| Crystal | Space group | Theory | per-axis RMS thermal displacement of O atoms at 298 K from HSE06 [angstrom] | Average O phonon frequency (HSE06) [cm⁻¹] |
|---|---|---|---|---|
| clinopyroxene magnesium metagermanate | C2/c | harmonic phonons in HSE06 (as a correction to r2SCAN's) | 0.075 | 494 |
| Li2FeW2O8 | P-1 | harmonic phonons in HSE06 (with PBEsol+U's Born charges) | 0.085 | 475 |
| Zn2GeO4 | R-3 | harmonic phonons in HSE06 (as a correction to r2SCAN's) | 0.099 | 475 |
| Lu$_{2}$CaO$_{4}$ | Pnma | harmonic phonons in HSE06 (as a correction to r2SCAN's) | 0.083 | 393 |